| crystal | symmetry | system | functional | remark | result |
|---|---|---|---|---|---|
| amorphous indium zinc oxide with an atomic In:Zn ratio of 1:1 | - | O atom (bonded to 4 In; 2.93 Å from the defect) at interstitial H (charge -1; as a hydroxyl; nearest metals In at 2.6 Å, Zn at 2.6 Å, In at 2.6 Å, In at 2.9 Å and Zn at 2.9 Å) | HSE06 on r2SCAN geometries | such values missed their lab check; a learned potential made the glass; metals trap two of the electrons, and in HSE06 such forms are almost never as stable as charge +1; includes a lasting rearrangement of the glass | ¹⁷O quadrupolar coupling constant C_Q 1.98 MHz |
| the second intermediate in the aqueous oxidation of the Ge-Si bond of Ge(OH)3-SiH3 (a cluster model of SiGe) by H2O2 with F⁻ | - | 3 further explicit waters, etchant at 1 mol/L, its parts already together, multistep oxidation; at this point: with the bond broken and nothing in its place | B3LYP-D4/C-PCM | - | internuclear distance of the scissile Ge–Si bond to the leaving group 3.898 angstrom |
| ordered Hf0.5Zr0.5O2 | Pc | C at the O position adjacent to Y at the Hf position (C_O–Y_Hf), polar orthorhombic phase, Hf and Zr in alternate (001) planes, charge -1, at a 4-fold site of O, C1 symmetry, local vibrational mode: the only one, an asymmetric Zr-C-Hf stretch | PBEsol at r2SCAN's lattice | its lab check passed, but had no case like this | mode frequency (harmonic) 824 cm^-1 |
| second transition state in the aqueous cleavage of the Si-O bond of Si(CH2CH2CF3)(OH)2-OSiH3 (a cluster model of a low-k film or a silane's monolayer) by water | - | 3 further explicit waters, in pure water, associative path; at this point: Si-O breaks and H transfer | ωB97M-V/SMD//B3LYP-D4 | - | Wiberg bond index (WBI) for the Si-O bond to the departing group 0.41; central Si atomic charge (IAO) 1.78 e; intrinsic atomic orbital (IAO) charge of the departing oxygen -0.94 e |